DFT results

We ran harmonic transition-state theory on optB88-vdW//rev-vdW-DF2 on the reaction Ir(MeCp)(cod)* + O* → Ir(cyclo[CCH2CH2CHCHCH2CH2CH])(MeCp)* + OH* on Ir(111) precovered with 5.0 O per nm² (1.61 nm² cell, cod: 1,5-cyclooctadiene) (remark: the same calculation in rev-vdW-DF2 missed its lab check on clean surfaces' barriers; may be too fast, as any rise to the separated fragments isn't counted) and found that its log10 of the forward rate constant in s⁻¹ at 200 °C, per site at unit coverages is 2.6, its log10 of the forward rate constant in s⁻¹ at 300 °C, per site at unit coverages is 4.4 and its log10 of the forward rate constant in s⁻¹ at 400 °C, per site at unit coverages is 5.7. When the reaction Rh(CH2CHCHCH2)(Cp)* → Rh(CH2CHCHCH)(Cp)* + H* on Rh(111) precovered with 10.2 O per nm² (simulation cell of 1.57 nm² in the surface plane) is calculated with harmonic transition-state theory on rev-vdW-DF2 (remark: this method missed its lab check on clean surfaces' barriers; an adsorbate's ring lies on the surface, and has nearly left its metal; may be too fast, as any rise to the separated fragments isn't counted), the 200 °C forward rate constant, log10(k/s⁻¹) is 0.4, the 300 °C forward rate constant, log10(k/s⁻¹) is 2.9 and the 400 °C forward rate constant, log10(k/s⁻¹) is 4.7.